Calculated properties

r²SCAN run on tetragonal SnCd8Cs3 (I-4m2) finished: net magnetic moment μ = 0.00 Bohr magnetons per atom
r²SCAN+rVV10 run on monoclinic SnCu2Br6 (C2) finished: net magnetic moment μ = 0.00 Bohr magnetons per atom
PBE run on tetragonal WTi4Si3 (I4/mcm) finished: net magnetic moment μ = 0.00 Bohr magnetons per atom
r²SCAN+rVV10 run on orthorhombic CuTl2KO2 (Pnnm) finished: net magnetic moment μ = 0.00 Bohr magnetons per atom
PBE run on cubic Al3Pt (Pm-3n) finished: net magnetic moment μ = 0.00 Bohr magnetons per atom
r²SCANh run on Li5GaO4 (P-42m) finished: net magnetic moment μ = 0.00 Bohr magnetons per atom
PBE run on rhombohedral Co3Mn2Sb2 (R3m) finished: net magnetic moment μ = 1.29 Bohr magnetons per atom; vs experiment: Co1.5MnSb (alloy, L2_1/C1_b): saturation moment per atom 1.4 μB
r²SCAN run on Ba2Sr2Fe3O8 (I4/mmm) finished: net magnetic moment μ = 0.00 Bohr magnetons per atom
PBE run on cubic Ba2AgIO6 (Fm-3m) finished: net magnetic moment μ = 0.00 Bohr magnetons per atom
r²SCAN run on tetragonal BeTiC (I4_1md) finished: net magnetic moment μ = 0.00 Bohr magnetons per atom
r²SCAN run on K3Li4Fe2S6 (C2/m) finished: net magnetic moment μ = 0.00 Bohr magnetons per atom
r²SCAN+rVV10 run on rhombohedral Ca12SbCl27 (R-3) finished: net magnetic moment μ = 0.00 Bohr magnetons per atom
r²SCAN+rVV10 run on CsKV2Cl6 (P63/mmc) finished: net magnetic moment μ = 0.00 Bohr magnetons per atom
r²SCAN+U run on monoclinic MnCoF5 (C2/c) finished: net magnetic moment μ = 0.14 Bohr magnetons per atom
r²SCAN+rVV10 run on Sc2ZrAs2Se2 (P63/mmc) finished: net magnetic moment μ = 0.00 Bohr magnetons per atom
r²SCAN run on monoclinic Cl2·2H2O (P2_1/c) finished: net magnetic moment μ = 0.00 Bohr magnetons per atom
HSE06 run on Rb2Pt3Se4 (Fmmm) finished: net magnetic moment μ = 0.00 Bohr magnetons per atom
r²SCAN+rVV10 run on rhombohedral Na4Rb2O3 (R-3m) finished: net magnetic moment μ = 0.00 Bohr magnetons per atom
r²SCAN run on tetragonal RbB5C (I4/mmm) finished: net magnetic moment μ = 0.00 Bohr magnetons per atom
r²SCAN+rVV10 run on hexagonal LiAs2O3Cl (P6mm) finished: net magnetic moment μ = 0.00 Bohr magnetons per atom
r²SCAN run on rhombohedral Cu11Ni6La2 (R-3m) finished: net magnetic moment μ = 0.03 Bohr magnetons per atom
r²SCAN0 run on tetragonal Mg2K3F7 (I4/mmm) finished: net magnetic moment μ = 0.00 Bohr magnetons per atom
r²SCAN run on monoclinic VCoNa2O4 (Pc) finished: net magnetic moment μ = 0.25 Bohr magnetons per atom
r²SCAN run on tetragonal AgFeNa2As2 (P-4m2) finished: net magnetic moment μ = 0.00 Bohr magnetons per atom
r²SCAN run on trigonal Al2Pb2Ba3O10 (P-3m1) finished: net magnetic moment μ = 0.00 Bohr magnetons per atom
r²SCAN+rVV10 run on orthorhombic Lu5Si6O17I5 (Fmmm) finished: net magnetic moment μ = 0.00 Bohr magnetons per atom
PBE run on tetragonal Co4PrB4 (P4_2/n) (remark: 4f moments left out) finished: net magnetic moment μ = 0.00 Bohr magnetons per atom
r²SCAN run on orthorhombic Cd4SrRb (Imm2) finished: net magnetic moment μ = 0.00 Bohr magnetons per atom
r²SCAN run on Cs3SrTlSn3 (Cmc21) finished: net magnetic moment μ = 0.00 Bohr magnetons per atom
r²SCAN run on Li2PdO2 (Immm) finished: net magnetic moment μ = 0.00 Bohr magnetons per atom
r²SCAN+rVV10 run on trigonal Be3SbN3 (P-3) finished: net magnetic moment μ = 0.00 Bohr magnetons per atom
PBE run on RuPd2 (P-3m1) finished: net magnetic moment μ = 0.00 Bohr magnetons per atom